DFT (PBEsol) run on (100) La2Cr2CSi2 surface (#139), film thickness 7.9 Å finished: net spin moment = 0.34 μB/atom
DFT (PBEsol) run on (110) Co2Pd2Ni surface (#107), film thickness 5.5 Å finished: net spin moment = 1.02 μB/atom
HSE06 hybrid DFT run on (100) Co2PtNi surface (#139), film thickness 5.4 Å (remark: doubtful: the cells may be in different spin or electronic states, so their differences needn't come from the stated change) finished: net spin moment = 1.40 μB/atom
DFT (PBEsol) run on Cr4GeC2As (#187) (remark: doubtful) finished: net spin moment = 0.01 μB/atom
BLYP run on CaMnFeSi2 (#119) finished: net spin moment = 0.67 μB/atom
DFT-LDA run on (001) Ti2Cr2C3 surface (#12), film thickness 9.6 Å finished: net spin moment = 0.00 μB/atom
DFT (PBEsol) run on (11-20) Ir2CoZn surface (#160), film thickness 6.7 Å finished: net spin moment = 0.55 μB/atom
DFT (PBEsol) run on (100) Pd2NiF8 surface (#12), film thickness 8.9 Å (remark: not the ground state; doubtful) finished: net spin moment = 0.11 μB/atom
HSE06 hybrid DFT run on Mg2MnCl6 (#12) finished: net spin moment = 0.56 μB/atom
DFT (PBEsol) run on PtCo3Ni (#8) finished: net spin moment = 1.20 μB/atom
DFT-LDA run on NiPt (I41/amd), (001) surface, 5.7 Å film finished: net spin moment = 0.33 μB/atom
HSE06 hybrid DFT run on HfVAu4 (P4/mmm), (101) surface, 9.6 Å film finished: net spin moment = 0.47 μB/atom
optB88-vdW run on CrRuIrGa, (110)-oriented slab, approx. thickness 10 Å, Mo instead of the outermost Cr finished: net spin moment = 0.33 μB/atom
r²SCAN+rVV10 run on (110) Cr4Rh4Ni5 surface (#87), film thickness 13.0 Å finished: net spin moment = 0.91 μB/atom
HSE06 hybrid DFT run on CrPt5, (010)-oriented slab, thickness ≈ 12 Å finished: net spin moment = 0.52 μB/atom
DFT (PBEsol) run on ε-Mn4N (remark: doubtful) finished: net spin moment = 0.29 μB/atom [measured: saturation moment per atom = 0.24 μB (0 K, magnetization)]